According to r2SCAN meta-GGA, trigonal NiCu₂Zn₃ (P3̄m1) has a calculated band gap of 0.00 eV.
According to DFT-LDA, a two-dimensional (2D) nanosheet of tetragonal V₂S (P4/nmm) (1L) has a calculated band gap of 0.00 eV.
At the HSE06 hybrid DFT level, SrCo2GeP (I4mm) shows a calculated band gap of 0.00 eV.
At the DFT (PBEsol) level, orthorhombic FeRh₂Al₈ (Immm) (remark: not the ground state) shows a calculated band gap of 0.00 eV.